Calculated properties

* SiBr/Mo(110): rev-vdW-DF2 adsorbate net charge from Bader charge analysis -0.37 e, adsorbate-induced work function change, one adsorbate per 1.12 nm² 0.28 eV, highest harmonic vibrational frequency of the adsorbate 489 cm⁻¹
* Pd2Si (space group P-62m, No. 189), at stoichiometry: RPBE + transition-state theory with r2SCAN vibrations (remark: the same calculation in r2SCAN missed its lab check on diffusion in compounds; the vibrations may not be converged with the k-points; the crystal distorts easily, so it may depend on the cell; may be far off, as the crystal is nearly unstable; a lower path may exist) log10 D_Pd (cm²/s) at 100 °C, ∥ c, net transport, not tracer -25.3, log10 D_Pd (cm²/s) at 300 °C, ∥ c, net transport, not tracer -17.8, log10 D_Pd (cm²/s) at 400 °C, ∥ c, net transport, not tracer -15.9
* CCCCC adsorbed on the Al-terminated Al3Ti(110) surface: optB88-vdW//rev-vdW-DF2 (remark: the same calculation in rev-vdW-DF2 missed its lab check) formation energy relative to CH4(g) and H2(g) 8.13 eV
* Si (space group Fd-3m, No. 227), brittle cleavage parallel to the (100) crystallographic plane, cleaved between atomic layers spaced 1.36 Å apart: r2SCAN+rVV10 on r2SCAN geometries (remark: not checked against measurements) relaxed work of separation W_sep in the 1×1 surface cell (both surfaces combined) 4.94 J/m², unrelaxed work of separation (both surfaces combined) 5.12 J/m², σ_max of the rigid traction–separation curve (estimated at the r²SCAN peak position) 34.1 GPa
* gaseous Ga(allyl)Me⁺, singlet, cation of: (allyl)(methyl)gallium: ωB97X-D3(BJ) minimum center–ligand bond length r(Ga–C) 1.910 Å, center-to-ligand d_max(Ga–C) 2.907 Å, C-Ga-allyl angle 137 degrees
* reaction Mo((CH3)3CN)2* → Mo(CH3C(CH2)(CH3)N)((CH3)3CN)* + H* on Mo/N-terminated β-Mo2N(001): RPBE//rev-vdW-DF2 (remark: this method puts whole depositions too far uphill; the program warned about an electronic state) energy change of the surface reaction, each species adsorbed on its own 0.20 eV
* electron-induced heterolytic cleavage PI2 → PI⁺ + I⁻ in the gas phase: PBE0-D3(BJ)//ωB97X-D3(BJ) (remark: not checked against measurements) reaction threshold energy from thermochemistry at 0 K 7.85 eV
* bcc W(110) / FeB-type TiSi(010) junction, stack given from the bottom upwards, 9:2 matched surface cells, coherency strain up to 2.5%, azimuthal misorientation 4° between successive crystals' close-packed rows: r²SCAN (remark: an idealized interface) interface plane spacing, W (lower) / TiSi (upper) 2.19 Å, d_min(W–Si) across the lower W/upper TiSi interface 2.48 Å, d_min(W–Ti) across the lower W/upper TiSi interface 2.57 Å
* Cu (space group Fm-3m, No. 225), isolated [100] nanowire with a diameter of 0.61 nm, made, longitudinal transport at 300 K, 9 atoms per period: RPBE on rescaled r2SCAN geometries (remark: not checked against measurements) ballistic conductance at -0.2 eV relative to the Fermi level 3.31 G₀, ballistic conductance at -0.1 eV relative to the Fermi level 4.82 G₀, ballistic conductance at +0.1 eV relative to the Fermi level 5.98 G₀, ballistic conductance at +0.2 eV relative to the Fermi level 6.01 G₀
* aqueous acid etch step on an oxidized Nb nitride surface (cluster NbO(OH)2-NHNbO(OH)2, Nb-N bond hydrolyzed with H3O⁺), with 3 extra water molecules treated explicitly, 1 mol L⁻¹ etchant, via hydrolysis: ωB97M-V/SMD//B3LYP-D4 (remark: this method missed its lab check; includes the metal's uptake of water; the metal may hold too few waters; forms with a further bridge, which can be much lower, were left out) ΔG(separated reactants → reactant complex) at 25 °C -65.1 kJ/mol, Gibbs free energy of the product complex relative to the separated reactants at 25 °C -101.7 kJ/mol
* O3 adsorbed on a bare InP(110) slab, molecular adsorption, coverage 0.68 nm⁻²: ωB97M-V//r2SCAN+rVV10 (remark: the same calculation in r2SCAN+rVV10 missed its lab check; at best metastable, as a reacted form is lower in r2SCAN+rVV10) ΔE_ads (negative means binding) -1.35 eV
* reaction W(CH3NCH2)(N(CH3)2)* → W(N(CH3)2)* + CH3NCH2* on Si-terminated tetragonal WSi2(112): harmonic transition-state theory on rev-vdW-DF2 (remark: this method missed its lab check on barriers; the surface itself rearranges; a much lower path may exist; an earlier saddle may be higher) base-10 logarithm of the per-site reverse rate constant in s⁻¹ at 300 °C and unit coverages 7.1
* wurtzite ZnO(0001) with a bridging hydroxyl coverage of 5.6 OH/nm², reaction O-ZnEt* + O3 → O-Zn(CH2CH2-OOOH)* (oxidant's insertion; following O-H* + ZnEt2 → O-ZnEt* + C2H6; the grafted Zn is bonded to one O and one OH of the surface), 1.08 nm² supercell: rev-vdW-DF2//r2SCAN+rVV10 (remark: not checked against measurements; a higher saddle may lie on the way; a spin crossing wasn't calculated; an electron probably moves on adsorption; its electronic state is in doubt; one determinant describes ozone poorly; the polar slab has an unscreened field; the surface has already gained unpaired spins) transition-state energy relative to the adsorbed state 0.84 eV
* non-crystalline InGaZnO4, O atom (neighbours Ga at 1.85 Å (which has 4 O), Zn at 2.05 Å (5 O), Zn at 2.12 Å (5 O), In at 2.19 Å (5 O); 3.77 Å from the defect) at interstitial H (charge -1; as H on metal; nearest metals Zn at 1.6 Å, In at 1.9 Å, Zn at 2.6 Å, Ga at 3.0 Å and In at 3.3 Å): LAK ΔSCF on r2SCAN geometries (remark: not checked against measurements; a learned potential made the glass; usually not the lowest form at this charge; without the cell's charged background, about 0.2 eV higher per unit of positive charge) O 1s core-level shift (CLS) from the mean O binding energy in the pristine film -0.08 eV
* RhSi (space group P2_1/c, No. 14), structure optimized with r2SCAN, axes chosen so that c > b > a: LAK + Boltzmann transport with a constant mean free path (remark: not checked against measurements) transverse orbital magnetoresistance Δρ/ρ at Bλ = 100 T nm (averaged over three axes) 1.0 %, transverse orbital magnetoresistance Δρ/ρ at Bλ = 1000 T nm (averaged over three axes) 71 %, three-axis-averaged longitudinal orbital magnetoresistance at Bλ = 100 T·nm 0.11 %, three-axis-averaged longitudinal orbital magnetoresistance at Bλ = 1000 T·nm 2.5 %
* α-Ge, point defect Pt_Ge, neutral, defect concentration 1 × 10²⁰ cm⁻³: PBEsol (partly with r2SCAN force constants) + T-matrix and Boltzmann transport (remark: the same calculation in r2SCAN missed its lab check; rough, as its electronic state depends on the k-points; the host's gap nearly or wholly closes in this functional; rough, as an atom is too loosely held to be harmonic; the force constants are rough) lattice thermal conductivity at 300 K with defect scattering from the mass difference only 34.1 W/m·K, κL (300 K, defect IFC perturbation only) 16.5 W/m·K
* SiHBr2 adsorbed on Si-terminated C49-TiSi2(021) (axes a < c < b): r2SCAN+rVV10//rev-vdW-DF2 (remark: the same calculation in rev-vdW-DF2 missed its lab check) formation energy relative to HBr(g), SiH4(g) and H2(g) -2.67 eV
* Mo3Si (space group Pm-3n, No. 223), point defect V_Si: RPBE (remark: the same calculation in r2SCAN missed its lab check on diffusion in compounds) effective formation energy at 300 °C and exact stoichiometry 2.82 eV
* wurtzite AlN with 8.33% Ca and 8.33% Si on the cation sublattice, (0001) film, biaxial strain ε = -2%, one quasi-random cation arrangement in an Al40Ca4Si4N48 cell: r2SCAN+rVV10 ECN(N) 3.7, mean bond distance of N to its bonded neighbours 1.866 Å
* AlRh (space group Pm-3m, No. 221), free-standing (110) slab, 0.63 nm thick,, slab of 3 atomic layers, ordered H adlayer (8 atoms/nm²) on the top surface, 300 K, transport along [001], projected onto atomic spheres: r²SCAN relative contribution of adsorbed hydrogen to the ballistic conductance 1.0 %, relative contribution of atomic layer 1 from the top (aluminum and rhodium) to the ballistic conductance 33.5 %, relative contribution of atomic layer 2 from the top (aluminum and rhodium) to the ballistic conductance 21.4 %, relative contribution of atomic layer 3 from the top (aluminum and rhodium) to the ballistic conductance 44.0 %
* the reaction CH3NH2* → CH2NH2* + H* on W(110): rev-vdW-DF2 (remark: not checked against measurements) energy change of the surface reaction, each species adsorbed on its own -0.61 eV
* BaSiZn (space group P6_3/mmc, No. 194), after r2SCAN structural relaxation: GGA-PBEsol Fermi velocity averaged over the Fermi surface 4.55 ×10⁵ m/s
* TiO2 (anatase, 16 f.u.) with Mg on 1 of the Ti sites and 2 H in interstitial positions, stress-free P1 structure, lowest-energy arrangement identified, parent anatase axes, a ≤ b: GGA-PBEsol (remark: not checked against measurements) lattice parameter a 3.766 Å, b-axis lattice constant 3.772 Å, c 9.613 Å, cell volume divided by the number of formula units 34.14 Å³, largest absolute difference between a cell angle and 90° 0.2 degrees
* aqueous cleavage of the Sc-N bond of Sc(OH)2(H2O)-NHSc(OH)2(H2O) (a cluster model of ScN) by H2O2 (keeping its O-O bond), 3 additional explicit water molecules, 1 M etchant, pathway in which the metal first binds the incoming group: ωB97M-V/SMD//B3LYP-D4 (remark: this method missed its lab check; includes the metal's uptake of water; the metal may hold too few waters; forms with a further bridge, which can be much lower, were left out) ΔG(separated reactants → reactant complex) at 25 °C -46.1 kJ/mol, ΔG of TS1 for Sc-O bond formation at 25 °C with respect to the separate reactants -40.7 kJ/mol, ΔG(INT1) at 25 °C relative to separated reactants (scissile bond intact, incoming non-water ligand coordinated to the metal) -61.2 kJ/mol, relative free energy of the second transition structure (H transfer) at 25 °C, with the sum of the isolated reactants set to zero -57.8 kJ/mol, G_rel of intermediate 2 after coordination of a new non-water ligand to the metal and before bond cleavage (25 °C, reference: separated reactants) -71.0 kJ/mol, relative Gibbs energy of TS3 (Sc-N scission and H transfer, 25 °C, separated reactants = 0) -12.4 kJ/mol
* CF3COOH adsorbed at the bare (010) face of α-MoO3, molecular adsorption, coverage 0.77 nm⁻²: r2SCAN+rVV10 shortest O-H···O hydrogen bond length, from the adsorbate's H to the acceptor 1.82 Å, maximum change in C–O bond length upon adsorption -0.018 Å, maximum change in O–H bond length upon adsorption 0.012 Å, maximum change in C–F bond length upon adsorption 0.012 Å
* amorphous Si3N4 film surface with NH2 and NH site densities of 4.3 and 4.3 nm⁻², respectively, reaction N-H* + RuCpEt(CO)2 → N-RuEt(CO)2* + CpH (RuCpEt(CO)2 = dicarbonyl(cyclopentadienyl)(ethyl)ruthenium) at a full inhibitor layer of acetic acid (bound by AcOH + NH2* → C2H3O2* + NH3; 4.3 per nm²), cell footprint 1.16 nm², gas pressure set to 10 Pa: transition-state theory on r2SCAN+rVV10 (remark: not checked against measurements; its edge-sharing tetrahedra may be unusually reactive; one patch of a glass that a learned potential made; the slab has a lower form; with estimated vibrations) log10 of the attempt frequency for reaction from the adsorbed state in s⁻¹ at 250 °C 12.3, common logarithm of the forward reaction rate coefficient (per second, from the adsorbed state) at 250 °C -13.4
* the aqueous conversion of [Sn(C2H8NO)(OH)(H2O)3]²⁺ (roughly square pyramidal, singlet, ligand bound by 1 alcohol OH, protonated at amine N and coordinated alcohol O) to [Sn(C2H7NO)(H2O)3]²⁺ (square pyramidal, singlet, ligand bound by 1 alcohol OH and 1 amine N, protonated at coordinated alcohol O), balanced by liquid water; ligand, in any protonation state: ethanolamine: r2SCAN-D4/SMD//B3LYP-D4 with no outer waters (remark: not checked against measurements) ΔG° at 25 °C 1.7 kJ/mol
* Si2N2O (space group Cmc21), vacancy of Si next to interstitial H, charge -2, spin 1/2, about C1 symmetry, nucleus: H with 1 O at 1.01 Å, part of the defect, 2.55 Å from the atom with the most spin: DD-PBE0 on HSE06 geometries isotropic ¹H HFCC a_iso 0.12 MHz, electron–nuclear dipolar coupling A_dip of ¹H (A∥ = A_iso + 2A_dip) 3.93 MHz, local spin population from Voronoi analysis 0.001 electrons
* amorphous SiO2 with a surface OH concentration of 4.1 × 10¹⁴ cm⁻², etch step (*O)2SiF2 + HF(g) + H2O(g) → (*O)SiF3 + *OH + H2O(g) (HF breaking the Si-O back bond, with H2O as the proton's relay; once the site has reacted with 1 HF), one Si at the site coordinated before the step to F at 1.57 and 1.57 Å and O at 1.61 and 1.61 Å, 1.45 nm² simulation cell: r2SCAN+rVV10 (remark: not checked against measurements; one patch of a glass that a learned potential made; one site of one small amorphous model; the surface is metastable, as it has a lower form) coadsorption energy of the two molecules before reaction (negative = bound) -1.41 eV, reaction energy from the separated reactants to the separated products -0.64 eV, reaction energy from the separated reactants to the adsorbed products, before desorption -1.42 eV, desorption energy of the volatile product 0.78 eV
* SeZn (space group F-43m, No. 216), glide on (111) with slip vector 1/6[11-2], glide-set plane, n-type with a carrier density of 2×10²⁰ cm^-3: r²SCAN magnitude of the slip displacement vector 2.313 Å
* zinc-blende AlAs (space group F-43m, No. 216), point defect V_As, charge +1, atom: As with 4 Al at 2.45 to 2.49 Å, 4.0 Å from the defect: r²SCAN (remark: the vacancy's electrons may be shared out unevenly) QTAIM atomic charge of As in the ground state -1.97 e, Bader charge difference Δq of As (defective minus pristine crystal) 0.02 e
* aqueous cleavage of the Ti-O bond of Ti(OH)3-OSi(OH)3 (a cluster model of a silicate of Ti) by acid hydrolysis with H3O⁺, with 3 extra water molecules treated explicitly, 1 mol L⁻¹ etchant, via hydrolysis: ωB97M-V/SMD//B3LYP-D4 (remark: this method missed its lab check; the change with temperature is unreliable; the metal has fewer neighbors than in many solids, so may react far more easily than its film; the metal may hold too few waters; ωB97M-V's barriers on metals are below measured ones; forms with a further bridge, which can be much lower, were left out) effective activation Gibbs energy at 80 °C (maximum rise above the lowest preceding minimum, reactants included) 44.9 kJ/mol, per-bond log10 TST rate (rate in s⁻¹) for 1 M etchant at T = 80 °C 6.2, effective activation Gibbs energy at 160 °C (maximum rise above the lowest preceding minimum, reactants included) 62.9 kJ/mol, per-bond log10 TST rate (rate in s⁻¹) for 1 M etchant at T = 160 °C 5.4